Task: estimate the r2SCAN + Boltzmann transport with a constant mean free path result for Al3Ni (Pnma) (r2SCAN structure, axes c < a < b) (remark: not checked against measurements).
Answer: transverse orbital magnetoresistance Δρ/ρ (averaged over three axes, with field times mean free path at 100 T nm) 2.6 %, transverse orbital magnetoresistance Δρ/ρ (averaged over three axes, with field times mean free path at 1000 T nm) 57 %, longitudinal orbital magnetoresistance Δρ/ρ (averaged over three axes, with field times mean free path at 100 T nm) 1.7 % and longitudinal orbital magnetoresistance Δρ/ρ (averaged over three axes, with field times mean free path at 1000 T nm) 26 %